substitutional Nb on the Si site 4.6 Å below the Si/Ti-terminated C54-TiSi2(131) surface (axes a < b < c) was studied in r²SCAN+rVV10 on rescaled rev-vdW-DF2 geometries (remark: the same calculation in rev-vdW-DF2 missed its lab check on pure metals), where its substitutional formation energy E_form (Nb supplied by solid niobium, Si removed to solid silicon) equals 1.48 eV. the Ge_Ti defect 0.4 Å beneath the Si/Ti-terminated (210) surface of TiSi (axes b < c < a) was studied in BEEF-vdW on rescaled rev-vdW-DF2 geometries (remark: the same calculation in rev-vdW-DF2 missed its lab check on pure metals), where its substitutional formation energy E_form (Ge supplied by solid germanium, Ti removed to solid titanium) equals 2.04 eV and its ΔE_seg (this site minus the equivalent site at 5.1 Å depth) equals -2.11 eV.